## Sc2TaNbRu2Fe2 (P4mm), 1 + 1 superlattice
DFT (r2SCAN) results
theoretical band gap E_g: 0.00 eV

## TiWCo4Al2 (P4/mmm), 2:2 superlattice
PW91 results
net magnetization: 0.48 Bohr magnetons per atom

## LiTi2O3 (P-3m1)
SevenNet-l3i5 (machine-learned potential) results
G_H: 47.94 GPa
Young's modulus (Voigt–Reuss–Hill average): 128.5 GPa
elastic stiffness coefficient c11: 221.5 GPa
elastic stiffness coefficient c12: 124.5 GPa
elastic stiffness coefficient c13: 94.75 GPa
elastic stiffness coefficient c33: 162.9 GPa

## NiIr (P4/mmm), 1:1 superlattice
RPBE results
density of electronic states g(E) within roughly 0.4 eV on either side of the Fermi level: 1.501 states/eV per atom
ħω_p (directional average): 7.002 eV
intraband plasma frequency ω_p (E ∥ ab): 7.257 eV
ħω_p,c: 6.462 eV
directionally averaged resistivity–mean free path product: 4.910 10⁻¹⁶ Ω m²
ρ_0λ within the basal plane: 4.719 10⁻¹⁶ Ω m²